According to rev-vdW-DF2, Pt substituting for Ir (4-fold site) in La2Ir3AgSb4 (P-4m2) (1 in 12) has a density of states within about 0.4 eV of the Fermi level of 0.436 states/eV per atom.

According to r2SCAN, MnRhIrSi (No. 216) has a density of states within about 0.4 eV of the Fermi level of 0.260 states/eV per atom, a spin polarisation near the Fermi level of 63.28 % and a largest spin moment on one atom of 3.867 μB.

According to r2SCAN+D3(BJ), neutral antisite aluminum on the copper sublattice (Al_{Cu}) (site 3 of 3) in Ca2Cu4Zn3Al (No. 115) (supercell of 30 atoms) has a density of states within about 0.4 eV of the Fermi level of 0.402 states/eV per atom.

According to r2SCAN, the neutral carbon interstitial (C_{i}) in Zr5N5O2 (No. 12) (supercell of 36 atoms) has a density of states within about 0.4 eV of the Fermi level of 0.087 states/eV per atom.

According to HSEsol, cubic palladium diselenide has a density of states within about 0.4 eV of the Fermi level of 0.440 states/eV per atom.

At the PBEsol level, Bi substituting for Sn (next to 1 Ge and 3 Sn) in Sn5Ge2Si5 (Pm) (1 in 10) shows a density of states within about 0.4 eV of the Fermi level of 0.205 states/eV per atom.

According to r2SCAN, In substituting for Cd in CdBi2 (I4122) (1 in 8) has a density of states within about 0.4 eV of the Fermi level of 0.152 states/eV per atom.

At the r2SCAN+SOC level, sulfur-site bromine (Br_{S}) (site 3 of 8) in NbSn3S8 (No. 156) (1/24 substitution) shows a density of states within about 0.4 eV of the Fermi level of 0.278 states/eV per atom.

At the HLE17 level, YHf2Rh3 (No. 123) shows a density of states within about 0.4 eV of the Fermi level of 0.784 states/eV per atom.

At the r2SCAN level, a neutral B interstitial in RuIr6Ga (P4/mmm) (32-atom cell) shows a density of states within about 0.4 eV of the Fermi level of 0.628 states/eV per atom.

At the MVS level, the neutral oxygen interstitial (O_{i}) in La4GeP2Se (No. 10) (supercell of 32 atoms) shows a density of states within about 0.4 eV of the Fermi level of 0.223 states/eV per atom.

At the r2SCAN+D3(BJ) level, a neutral palladium vacancy (V_{Pd}) (site 2 of 4) in Nb2Pd9Zn (No. 123) (supercell of 24 atoms) (remark: doubtful: the average over energy may be far from the value at the Fermi level itself, and can even change the other way) shows a density of states within about 0.4 eV of the Fermi level of 0.469 states/eV per atom.

At the mTASK level, cobalt-site molybdenum (Mo_{Co}) in Co2AlSi2 (No. 164) (Mo doping level: 8.33%) shows a density of states within about 0.4 eV of the Fermi level of 0.343 states/eV per atom.

At the r2SCAN level, Eu2Zn4SiGe3 (No. 38) shows a density of states within about 0.4 eV of the Fermi level of 0.525 states/eV per atom, a spin polarisation near the Fermi level of 53.92 % and a largest spin moment on one atom of 6.504 μB.

According to v2-sregTM, a neutral Y vacancy (next to 3 P and 2 Se) in Y8P4Se3 (C2/m) (30-atom cell) has a density of states within about 0.4 eV of the Fermi level of 0.378 states/eV per atom.

According to BEEF-vdW, a neutral gallium vacancy (V_{Ga}) (12-fold site) in LaCu4Ga6 (No. 187) (supercell of 33 atoms) has a density of states within about 0.4 eV of the Fermi level of 0.332 states/eV per atom.